Calculated properties

At the r²SCAN level, monoclinic CdPb3SSe3 (space group Cm) shows a bulk modulus of 52 GPa.
At the GGA-PBEsol level, trigonal AlBiHK (space group P3m1) shows a bulk modulus of 24 GPa.